Simulation summary

chalcopyrite InLiTe2
functional: HSE
formation energy: -0.77 eV/atom

K2V(BO3)2 in R-3m
functional: r2SCAN+rVV10
formation energy: -2.55 eV/atom

hexagonal Al5Mo3Hf4 in P-6m2, No. 187
functional: r²SCAN
formation energy: -0.41 eV/atom

monoclinic MnCoO2 in P2_1/c, No. 14
functional: r2SCAN+U
formation energy: -1.56 eV/atom

tetragonal BeH2F4 in I-42d, No. 122
functional: GGA-PBE
formation energy: -2.27 eV/atom

rhombohedral Pt5ThGe in R-3, No. 148, ISPIN = 1
functional: r²SCAN
formation energy: -0.88 eV/atom

Cs2Rh2Sn3O10 in C2/m
functional: r²SCAN
formation energy: -1.56 eV/atom

hexagonal BiAuYb in P6_3mc, No. 186
functional: r2SCAN+rVV10
formation energy: -0.74 eV/atom

orthorhombic PbSCNCl in Pnma, No. 62
functional: r2SCAN+rVV10
formation energy: -0.41 eV/atom

orthorhombic AlFeNaF7 in Imma, No. 74
functional: r2SCAN+U
formation energy: -3.20 eV/atom

orthorhombic Nb2Ni5O10 in Cmmm, No. 65
functional: r2SCAN+U
formation energy: -1.76 eV/atom

tetragonal CuMn3Li2P3 in P4/nmm, No. 129
functional: r²SCAN
formation energy: -0.63 eV/atom

tetragonal Bi2Pb13Pd2 in I4/m, No. 87
functional: r²SCAN
formation energy: -0.05 eV/atom

trigonal PtUAsH in P3m1, No. 156
functional: r²SCAN
formation energy: -0.80 eV/atom

CoRh2Ir2 in P4/nmm
functional: r²SCAN
formation energy: 0.02 eV/atom

trigonal TiHf4N4Cl in P-3m1, No. 164, ISPIN = 1
functional: GGA-PBE
formation energy: -1.58 eV/atom

Co2FeO4 in Imma
functional: r²SCAN
formation energy: -1.41 eV/atom

orthorhombic Ir3Mo in Pmmn, No. 59
functional: r²SCAN
formation energy: -0.33 eV/atom

hexagonal Al2Ba3Si3 in P-62c, No. 190
functional: r²SCAN
formation energy: -0.37 eV/atom

monoclinic V3NaSe4 in C2/m, No. 12
functional: r²SCAN
formation energy: -1.07 eV/atom

monoclinic Zr2CaRbF11 in Cm, No. 8
functional: r²SCAN
formation energy: -3.96 eV/atom

Sr2CrOsO6 in Pmma
functional: r2SCAN+U
formation energy: -2.45 eV/atom

brownmillerite Co2Sr2O5 in Pnma, No. 62
functional: r2SCAN+U+rVV10
formation energy: -2.08 eV/atom

SrZnSn in P63/mmc
functional: r²SCAN
formation energy: -0.62 eV/atom

monoclinic Th2La2Ba2O9 in C2/m, No. 12
functional: r²SCAN
formation energy: -3.54 eV/atom

tetragonal Pd2LaLi2 in I4/mmm, No. 139
functional: GGA-PBEsol
formation energy: -0.50 eV/atom

monoclinic Ni5MgO6 in C2/m, No. 12
functional: r2SCAN+U
formation energy: -1.54 eV/atom

monoclinic ZrTe3 in P2_1/m, No. 11
functional: rev-vdW-DF2
formation energy: -0.72 eV/atom

(S6)(NH3) in P1
functional: rev-vdW-DF2
formation energy: -0.08 eV/atom

trigonal FeKIO6 in P312, No. 149
functional: r2SCAN+U
formation energy: -1.03 eV/atom

trigonal Zr3AgSe6 in P31m, No. 157, ISPIN = 1
functional: r2SCAN+rVV10
formation energy: -1.32 eV/atom

hexagonal ZrY3Sb5 in P6_3/mcm, No. 193
functional: r²SCAN
formation energy: -1.03 eV/atom